DFT results

Crystal & Symmetry & Case & Theory & Calculated gap at face [eV] \\
\hline
tetragonal C4H6AgN3 & I-42d, no. 122 & (100) surface plane, 2 H termination above NH2 (out of C2NH2), 2 C, 2 C (out of C2NH2) and 2 H & r2SCAN+rVV10 & 2.68 \\
Ti$_{2}$VO$_{6}$(110) surface & P4$_{2}$/mnm & outermost layer 3 O, subsurface Ti$_{4}$V$_{2}$O$_{6}$ & r2SCAN+U & 0.82 \\
Cs6K3AlSb4 & P63/mmc & (10-11) surface, ending in half a plane of K over half a plane of Sb, half a plane of K and Cs & r2SCAN+rVV10 & 0.43 \\
ZnBeO2 & I-42d & (102) surface, ending in O over Zn2Be2O2 & DFT (r2SCAN) & 3.37 \\